DFT results

Compound & Symmetry & Case & Method & Remark & Result \\
\hline
trigonal yttrium oxyfluoride & - & Rh_Y, dopant-favourable growth limit, (Δμ_Rh, Δμ_Y) = (0, -7.6) eV with respect to the elements & r²SCAN with HSE06 band edges & an unsure finite-size correction; not checked against measurements & E_f(q = -4, E_F = E_VBM) 21.05 eV \\
Al8SbAs7 & F-43m, no. 216 & Ga_Al, ordered alloy, 16e site, 3 As + 1 Sb neighbours at a mean 2.49 Å, most favourable growth conditions, Δμ_Ga = 0 eV and Δμ_Al = -0.07 eV relative to the elements & r²SCAN with HSE06 band edges & not checked against measurements & E_f(q = 0, E_F = E_VBM) 0.22 eV; formation energy ΔE_f with the Fermi level at the center of the bandgap 0.22 eV \\
B-Nb2O5 & C2/c & interstitial Cr, with the pure elements as reservoirs & HSE06 & a lower state may be missing; an unsure finite-size correction; a hybrid suits this metal reservoir poorly; not checked against measurements & E_f(q = +6, E_F = E_VBM) -13.86 eV \\
stibnite Sb2S3 & Pnma & As on Sb's site, on the 4c site with 5 S neighbours at a mean 2.70 Å, in the growth that favours it most, with chemical potentials relative to the elements of -0.43 eV for As and -0.8 eV for Sb & r²SCAN+rVV10 with HSE06 band edges & not checked against measurements & E_f(q = +2, E_F = E_VBM) -0.31 eV; E_f(q = 0, E_F = E_VBM) 0.12 eV; E_f(q = -2, E_F = E_VBM) 3.39 eV; formation energy ΔE_f with the Fermi level at the center of the bandgap 0.12 eV \\
cubic cadmium sulfide & F-43m, no. 216 & Se_S, dopant-favourable growth limit, (Δμ_Se, Δμ_S) = (0, -0.08) eV with respect to the elements & r²SCAN with HSE06 band edges & not checked against measurements & E_f(q = +2, E_F = E_VBM) 0.52 eV; E_f(q = 0, E_F = E_VBM) 0.04 eV; formation energy ΔE_f with the Fermi level at the center of the bandgap 0.04 eV \\
alpha-niobium dioxide & I4_1/a, no. 88 & H_i, growth conditions chosen to minimise the dopant's formation energy, H chemical potential -0.71 eV referenced to the element & r²SCAN with HSE06 band edges & a lower state may be missing; not checked against measurements & E_f(q = +1, E_F = E_VBM) 0.48 eV; formation energy ΔE_f with the Fermi level at the center of the bandgap 1.23 eV \\
orthorhombic antimony selenide & - & Mo_i, growth conditions chosen to minimise the dopant's formation energy, Mo chemical potential -1.3 eV referenced to the element & r²SCAN+rVV10 with HSE06 band edges & a lower state may be missing; not checked against measurements & E_f(q = +5, E_F = E_VBM) -0.65 eV; E_f(q = +4, E_F = E_VBM) -0.35 eV; E_f(q = +3, E_F = E_VBM) -0.02 eV; E_f(q = +2, E_F = E_VBM) 1.11 eV; E_f(q = +1, E_F = E_VBM) 2.26 eV; E_f(q = 0, E_F = E_VBM) 3.08 eV \\
magnesium aluminate spinel & Fd-3m, no. 227 & Mn_Mg, dopant-favourable growth limit, (Δμ_Mn, Δμ_Mg) = (0, -2.09) eV with respect to the elements & r²SCAN with HSE06 band edges & an unsure finite-size correction; not checked against measurements & E_f(q = +3, E_F = E_VBM) -4.69 eV \\
t-hafnium oxide & - & substitutional vanadium on the Hf site, dopant-favourable growth limit, (Δμ_V, Δμ_Hf) = (-3.78, -7.12) eV with respect to the elements & r²SCAN with HSE06 band edges & not converged with the cell's size; not checked against measurements & E_f(q = -3, E_F = E_VBM) 14.03 eV \\
alpha-bismuth telluride & - & Zn_Bi, dopant-favourable growth limit, (Δμ_Zn, Δμ_Bi) = (-1.07, -0.67) eV with respect to the elements & r²SCAN+rVV10 with HSE06 band edges + a hydrogenic model with r²SCAN's band mass & not checked against measurements & E_f(q = 0, E_F = E_VBM) 0.99 eV \\
Mg3CdTe4 & P-43m, no. 215 & Cu_i, ordered phase of the alloy, optimal growth conditions for incorporation, Cu chemical potential 0 eV relative to its elemental reference & r²SCAN+rVV10 with HSE06 band edges & a lower state may be missing; the defect may not keep this charge in a larger cell; not checked against measurements & E_f(q = +2, E_F = E_VBM) 0.23 eV \\
PbZrO3 & Pbam & Ta on Zr's site, in the growth that favours it most, with chemical potentials relative to the elements of -5.25 eV for Ta and -6.26 eV for Zr & r²SCAN with HSE06 band edges & not checked against measurements & E_f(q = +1, E_F = E_VBM) -2.20 eV; E_f(q = -1, E_F = E_VBM) 5.38 eV; E_f(q = -2, E_F = E_VBM) 9.20 eV; formation energy ΔE_f with the Fermi level at the center of the bandgap -0.27 eV \\